cubic TbHg(100) deposited on cubic ZnAl$_2$O$_4$(100) by r²SCAN+rVV10 with HSE06 band edges (remark: this method failed a lab check: a barrier's change between two metals on one substrate; 4f levels left out) => electron barrier height 2.24 eV, hole barrier height 3.80 eV
interface between Ir(001) and brookite-structured TiO$_2$(001) by r²SCAN+rVV10 (remark: this method failed a lab check: a work of adhesion's change between two substrates) => ideal work of separation 1.57 J m⁻², W$_{ad}$ (capped at 2γ_metal) 1.57 J m⁻², equilibrium wetting angle θ$_{eq}$ 124 deg
I41/amd YSi2(001) on R-3m CuInO2(11-20) by r²SCAN+rVV10 => d$_{min}$ (film–substrate) 1.67 Å, interface dipole potential step ΔV 0.93 eV
interface between Rh(001) and SrF$_2$(111) by r²SCAN+rVV10 (remark: this method failed a lab check: a work of adhesion's change between two substrates) => ideal work of separation 0.64 J m⁻², W$_{ad}$ (capped at 2γ_metal) 0.64 J m⁻², equilibrium wetting angle θ$_{eq}$ 142 deg
tetragonal TiAl(110) on tetragonal CdSnAs$_2$(100) by r²SCAN+rVV10 (remark: this method failed a lab check: work of separation) => ideal work of separation 1.71 J m⁻²
Nb3Rh on amorphous ZrO2 by DFT-r2SCAN (remark: a learned potential made the glass) => workfunction of the detached gate metal 3.907 eV, work of separation with slabs frozen at the interface geometry 3.228 J m⁻²
ZrH in contact with Si(110) by r²SCAN with HSE06 band edges (remark: this method failed its lab check) => electron barrier height 0.37 eV, hole barrier height 0.75 eV
cubic ZnSe(110) on a tetragonal AlInAs$_2$(112) [zincblende (110)] substrate, coincidence cell 2 by r²SCAN+rVV10 (remark: not checked against measurements) => valence band discontinuity ΔE$_v$ (positive if higher in ZnSe) -0.68 eV, conduction band discontinuity ΔE$_c$ (positive if higher in ZnSe) -0.03 eV
ZrO$_2$ covered by crystalline NiOs, with 2 interfacial O atoms per nm² by r²SCAN with HSE06 band edges (remark: a learned potential made the glass; doubtful) => hole barrier height 3.123 eV
Os(0001)/1L-MoSSe (Se side down) by r²SCAN+rVV10 with HSE06 band edges (remark: this method failed a lab check: a barrier's change between two contacts, against spectra) => electron barrier height 0.955 eV, hole barrier height 0.992 eV
Hf3Ge2 on c-BN(110) by r²SCAN with HSE06 band edges (remark: this method failed its lab check) => electron barrier height 3.07 eV, hole barrier height 2.71 eV
hexagonal Sc$_5$Si$_3$(0001) deposited on cubic GaP(111)B by r²SCAN+rVV10 with HSE06 band edges (remark: this method failed a lab check: a barrier's change between two metals on one substrate) => electron barrier height 1.02 eV, hole barrier height 1.19 eV
F-43m InP(110) on Cmc21 BaZnF4(010) by r²SCAN+rVV10 => ideal work of separation 0.70 J m⁻², d$_{min}$ (film–substrate) 2.33 Å, interface dipole potential step ΔV 1.09 eV
interface between Ni(111) and ZrSiO$_4$(100) by r²SCAN+rVV10 with HSE06 band edges => electron barrier height 2.19 eV
orthorhombic Cu$_3$AsS$_4$(110) on hexagonal AlN(10-10) by r²SCAN+rVV10 => ideal work of separation 0.92 J m⁻², d$_{min}$ (film–substrate) 1.95 Å, interface dipole potential step ΔV 0.38 eV
PtGa$_2$ in contact with ZnTe(001) by r²SCAN with HSE06 band edges (remark: this method failed a lab check: a barrier's change between two contacts on one III–V crystal; this method failed a lab check: a barrier's change between two nitrides or other such compounds on Si or Ge) => electron barrier height 1.28 eV, hole barrier height 0.68 eV
HfN(100)/1L-MoSSe (Se side down) by r²SCAN+rVV10 => unrelaxed interfacial cleavage energy 1.176 J m⁻², vertical separation d$_z$ at the interface 2.928 Å, WF of the contact 2.241 eV, vacuum level shift on adding the 2D layer 2.515 eV
I4/mmm NbGa3(101) on Pnnm CaBr2(010) by r²SCAN+rVV10 with HSE06 band edges (remark: this method failed a lab check: a barrier's change between two metals on one substrate) => electron barrier height 2.62 eV, hole barrier height 3.26 eV
VB in contact with AlGaN$_2$(0001) by DFT-r2SCAN => γ$_{int}$ 2.44 J m⁻²
Cc Cu2GeS3(010) on Pn-3m SiC2N4(110) by r²SCAN+rVV10 => ideal work of separation 0.69 J m⁻², d$_{min}$ (film–substrate) 1.87 Å, interface dipole potential step ΔV -1.08 eV
orthorhombic NbB(111) on anosovite-type Ta$_3$N$_5$(001) by r²SCAN+rVV10 => d$_{min}$ (film–substrate) 1.51 Å, interface dipole potential step ΔV 0.86 eV
LaPd5 on Si(111) by r²SCAN with HSE06 band edges (remark: this method failed its lab check) => electron barrier height 0.61 eV, hole barrier height 0.51 eV
cubic KCl(110) on tetragonal Ga$_2$AsP(112) [zincblende (110)] by r²SCAN+rVV10 => ideal work of separation 0.31 J m⁻², d$_{min}$ (film–substrate) 2.32 Å, interface dipole potential step ΔV -1.14 eV
B2 SmRh(111) deposited on α-BaCu$_2$Se$_2$(001) by r²SCAN+rVV10 with HSE06 band edges (remark: this method failed a lab check: a barrier's change between two metals on one substrate; 4f levels left out) => electron barrier height 1.35 eV, hole barrier height 0.34 eV